## BaMnFeP2(100) slab [No. 119], d_slab = 7.6 Å
r2SCAN+rVV10 results
remark: doubtful: it includes the strain energy of another functional's geometry
surface energy σ: 1.09 J m⁻²

## Rh2AgZn3 [No. 123]
DFT (PBEsol) results
electronic density of states near the Fermi level (within about 0.2 eV): 0.258 states/eV per atom
modulus of rigidity (Hill average): 64.04 GPa
Young's modulus (Voigt–Reuss–Hill average): 169.6 GPa
C11: 206.0 GPa
C12: 148.8 GPa
C13: 129.0 GPa

## YMn7O12 [No. 204]
HSE12 results
remark: not the ground state
highest spin magnetic moment among all atomic sites: 3.707 μB

## MgZn2O3(11-20) slab [No. 164], d_slab = 9.0 Å
TM results
remark: doubtful: it includes the strain energy of another functional's geometry
surface energy σ: 2.03 J m⁻²

## Co21B6Sn2 [No. 225]
DFT (LDA) results
remark: doubtful: it includes the strain energy of another functional's geometry
ΔE_f: -0.25 eV per atom

## Bi2Se3 (bismuth(III) selenide) [No. 167], O_i⁰, cell size N_atoms = 30
DFT (PBEsol) results
maximum host-atom displacement: 0.635 Å

## IrGe4 [No. 152], Sn_Ge (site 2 of 3), 1 out of 24
DFT (LDA) results
electronic density of states near the Fermi level (within about 0.4 eV): 0.237 states/eV per atom

## NbVS5 [No. 11]
rVV10 results
electronic density of states near the Fermi level (within about 0.4 eV): 0.441 states/eV per atom
modulus of rigidity (Hill average): 29.59 GPa
Young's modulus (Voigt–Reuss–Hill average): 72.42 GPa
Poisson's ratio (Voigt–Reuss–Hill average): 0.224

## Nb2MoSi2 [No. 127], W_Mo, 1 out of 6
hybrid DFT (HSE06) results
electronic density of states near the Fermi level (within about 0.4 eV): 0.460 states/eV per atom

## pseudolyonsite (copper(II) orthovanadate)
PBEsol0 results
remark: not the ground state; doubtful
calculated maximum bandgap in the neighbourhood of the Fermi energy: 3.219 eV
expt.: Cu3V2O8 (phase not stated): band gap = 2.0 eV (n-type, approximate)

## La2TaN3O(100) slab [No. 71], d_slab = 7.9 Å
DFT (r2SCAN) results
electron affinity: 1.64 eV

## Mn2Fe4Co(11-20) slab [No. 160], d_slab = 6.1 Å
DFT (r2SCAN) results
electronic density of states near the Fermi level (within about 0.2 eV): 0.637 states/eV per atom
spin polarization near the Fermi level: -54.75 %
highest spin magnetic moment among all atomic sites: 4.170 μB

## Pb4MgSeS4 [No. 87]
PET-MAD-S 1.6 (machine-learned potential) results
volume per atom: 25.7 Å^3/atom

## Pb3CdSeTe3(010) slab [No. 38], d_slab = 22.0 Å
HISS results
remark: doubtful: the cell's symmetry or starting geometry may have kept it from a lower structure
electron affinity: 4.21 eV

## MgLa2Y(100) slab [No. 12], d_slab = 10.5 Å
HISS results
remark: doubtful: it includes the strain energy of another functional's geometry
surface energy σ: 0.82 J m⁻²

## CoNi3Cu2 [P-3m1], (0001) surface, 12.2 Å film
DFT (r2SCAN) results
vacuum work function: 5.21 eV

## PbCd3Se2Te2 [Pm], neutral Te vacancy (next to 4 Cd), 32-atom cell, from the pure elements
DFT (r2SCAN) results
E_form: 2.96 eV

## Ga2MnWO8 [No. 65]
HISS results
calculated maximum bandgap in the neighbourhood of the Fermi energy: 2.680 eV
calculated highest occupied to lowest unoccupied eigenvalue gap: 2.680 eV
highest spin magnetic moment among all atomic sites: 2.744 μB

## Hf7TiC8 [C2/m]
optB86b-vdW results
remark: doubtful: it includes the strain energy of another functional's geometry
ΔE_f: -1.04 eV per atom

## Ag2TeSe4 [No. 55]
mBEEF results
electronic density of states near the Fermi level (within about 0.4 eV): 0.421 states/eV per atom

## Y2RuIr3Si4 [No. 21]
DFT (LDA) results
electronic density of states near the Fermi level (within about 0.4 eV): 0.495 states/eV per atom

## In2Ga5P6As [No. 1], V_Ga⁰ (site 1 of 5), cell size N_atoms = 42
PBEsol+D3(BJ) results
remark: doubtful
total spin magnetic moment of the cell: 0.390 μB
highest spin magnetic moment among all atomic sites: 0.059 μB

## BaZn2Al(11-20) slab [No. 160], d_slab = 6.5 Å
vdW-DF-cx results
surface energy σ: 1.03 J m⁻²

## kyanite (Al2SiO5) [P-1], W substituting for Al (site 1 of 4), 1 in 8
RS-DDH results
remark: doubtful
calculated maximum bandgap in the neighbourhood of the Fermi energy: 4.854 eV
expt.: undoped Al2SiO5 (kyanite, P-1): band gap = 9.4 eV (300 K, normal-incidence specular reflectance)

## Cd2HgTe3 [No. 156], V_Hg⁰ (site 1 of 2), 36-atom simulation cell, with respect to the elemental phases
hybrid DFT (HSE06) results
remark: doubtful: it includes the strain energy of another functional's geometry
E_form: 2.66 eV

## Sn7Ge6Si3 [P3m1], Sb substituting for Sn (site 5 of 7), 1 in 21
hybrid DFT (HSE06) results
electronic density of states near the Fermi level (within about 0.4 eV): 0.147 states/eV per atom

## Ba2MgCu2 [No. 127]
DFT (PBEsol) results
electronic density of states near the Fermi level (within about 0.4 eV): 0.667 states/eV per atom

## Sn3Ge4 [No. 1]
DFT (LDA) results
electronic density of states near the Fermi level (within about 0.4 eV): 0.109 states/eV per atom

## Rb2LiCrI6, (10-10) slab, film thickness ~14 Å, plane indexed on the ordered lattice
hybrid DFT (HSE06) results
ionization potential: 5.79 eV

## K2MnHgCl6 [No. 2]
PET-OMat-S (machine-learned potential) results
remark: not the ground state
modulus of rigidity (Hill average): 5.76 GPa
Young's modulus (Voigt–Reuss–Hill average): 15.45 GPa
Poisson's ratio (Voigt–Reuss–Hill average): 0.341
aggregate compressional wave velocity V_P: 2.685 km/s
isotropic aggregate V_S: 1.319 km/s
θ_D from elastic constants: 146.3 K

## RbK3Au2P2 [No. 6], Rb_Au⁰, 32-atom simulation cell, with respect to the elemental phases
hybrid DFT (HSE06) results
remark: doubtful: it includes the strain energy of another functional's geometry
E_form: 2.45 eV

## CoCuInBi(110) slab [No. 26], d_slab = 12.9 Å
DFT (PBEsol) results
calculated electronic band gap: 0.00 eV